Crystal & Case & Functional & Remark & ¹¹⁵In hyperfine tensor average (A$_{xx}$ + A$_{yy}$ + A$_{zz}$)/3 [MHz] & Weakest principal hyperfine coupling to the indium-115 nucleus [MHz] & Principal value of A(¹¹⁵In) with the second-largest magnitude [MHz] & A$_{max}$(¹¹⁵In) (hyperfine principal value of largest magnitude) [MHz] \\
\hline
In-Ga-Zn oxide (amorphous, 2:3:1 metal atomic ratio) & In atom (neighbours O at 2.16, 2.17, 2.18, 2.20, 2.22 and 2.28 Å; nearest metal Ga at 3.24 Å; 5.4 Å from the defect) at an O vacancy holding one H (charge 0; as H on metal; the missing O was bonded to 2 In and 2 Ga; nearest metals Ga at 2.0 Å, Ga at 2.0 Å, In at 2.5 Å, In at 2.5 Å and In at 3.5 Å) & r²SCAN & not checked against measurements; a learned potential made the glass; this method's Ga and In couplings were 30 to 70% too small in two measured radicals; the isotropic part lacks core polarization; this form is never the stable one in HSE06 & 107 & 104 & 104 & 113 \\